DFT results

| Compound | Symmetry | Case | Functional | Energy difference ΔE with respect to the unstrained lattice [meV per atom] | Average in-plane stress (tensile positive) [GPa] |
|---|---|---|---|---|---|
| Co2PtAl | Pmmm | +0.8% biaxial strain in the (100) plane | EAM (force field) | 1.274 | 1.933 |